Calculated properties

1. Ta-doped MgZnO2 (Pmc2₁), 6.25% Ta_Mg, 1.3×10²¹ cm⁻³, ordered alloy, periodic array of neutral dopants, at the undoped r2SCAN lattice, site symmetry 1, no spin-orbit coupling: LAK on r²SCAN geometries (remark: not checked against measurements; another form is close in energy, and other methods may prefer it) mean energy of the Ta d level in the conduction band (above the valence band edge) 5.04 eV, bottom of the Ta d level in the conduction band (above the valence band edge) 4.57 eV, top of the Ta d level in the conduction band (above the valence band edge) 5.51 eV, filling of the Ta d level in the conduction band 0.0 %, share on Ta of the Ta d level in the conduction band 55 %